DFT results

- decomposition of adsorbed Ir(Me-amd)(CO)2 into Ir(CH3NC(CH3)NCH2)(CO)2* plus H* on iridium ((111) facet) preloaded with 5.6 NH per square nanometre, 1.61 nm² cell, Me-amd: N,N'-dimethylacetamidinate: rev-vdW-DF2 (remark: the layer has a lower arrangement that the search missed; the layer rearranges into a higher form than its reference, and a lower one may exist; the search may have missed a lower arrangement of the layer) TS C···H distance (bond cleavage) 1.78 angstrom, imaginary frequency of the transition state (magnitude, rigid slab) 212 cm-1, Bader charge on the adsorbate in the transition state (net) -0.58 e, zero-point energy correction to the forward activation energy -0.17 eV
- reaction Ru(PhEt)(chd)* → Ru(cyclo[C(CH2CH2)CHCHCHCHCH])(chd)* + H* on Ru(10-15) precovered with 5.9 CO per nm², 1.69 nm² cell, PhEt: ethylbenzene, chd: 1,3-cyclohexadiene: rev-vdW-DF2 TS C···H distance (bond cleavage) 1.58 angstrom, imaginary frequency of the transition state (magnitude, rigid slab) 889 cm-1, Bader charge on the adsorbate in the transition state (net) -0.27 e, zero-point energy correction to the forward activation energy -0.16 eV
- conversion of surface-bound HCOOH to surface-bound COOH and one H adatom on Rh(111) with acac preadsorbed at an areal density of 1.9 nm⁻², 1.57 nm² cell, acac: acetylacetonate: rev-vdW-DF2 TS C···H distance (bond cleavage) 1.42 angstrom, imaginary frequency of the transition state (magnitude, rigid slab) 547 cm-1, Bader charge on the adsorbate in the transition state (net) -0.25 e, zero-point energy correction to the forward activation energy -0.14 eV
- the reaction CHCHCH* → CHCHC* + H* on Al-terminated NiAl(100): rev-vdW-DF2 TS C···H distance (bond cleavage) 1.82 angstrom, imaginary frequency of the transition state (magnitude, rigid slab) 1243 cm-1, Bader charge on the adsorbate in the transition state (net) -2.81 e, zero-point energy correction to the forward activation energy -0.22 eV